DFT results

Compound, Symmetry, Theory, Result, expt.
Ba2MgF6, I4/mmm, HSE, theoretical smallest valence-to-conduction band separation at the same k-point 9.03 eV, -
Sr6Sn2O, #14, HSE, theoretical smallest valence-to-conduction band separation at the same k-point 0.70 eV; theoretical band-gap energy (incl. SOC) 0.47 eV, -
ScF3, Pnma, HSE, theoretical smallest valence-to-conduction band separation at the same k-point 8.38 eV, -
ZnSb2F8, #12, HSE, theoretical smallest valence-to-conduction band separation at the same k-point 5.85 eV, -
V2O3(SO4)2, #155, HSE, theoretical smallest valence-to-conduction band separation at the same k-point 1.82 eV, -
half-Heusler HfIrSb, #216, HSE, theoretical smallest valence-to-conduction band separation at the same k-point 1.77 eV; theoretical band-gap energy (incl. SOC) 1.62 eV, -
wurtzite AlP, P63mc, HSE, theoretical smallest valence-to-conduction band separation at the same k-point 3.22 eV, "AlP (zincblende, F-43m): smallest direct gap = 3.63 eV (at zone centre, extrapolated to 0 K)"
TaVO4, #119, HSE, theoretical smallest valence-to-conduction band separation at the same k-point 1.76 eV; theoretical density 6.72 g/cc; energy relative to competing phases 43 meV per atom, -
CuV3O9, #15, HSE, theoretical smallest valence-to-conduction band separation at the same k-point 2.26 eV, -
ordered Mg0.75Zn1.25PtO4, #8, r²SCAN, theoretical smallest valence-to-conduction band separation at the same k-point 1.41 eV; theoretical band-gap energy (incl. SOC) 1.33 eV, -
Mg2Ge3As2Te, #115, HSE, theoretical smallest valence-to-conduction band separation at the same k-point 0.28 eV, -
Gd2Ni2O7, Fd-3m, HSE, theoretical smallest valence-to-conduction band separation at the same k-point 1.68 eV, -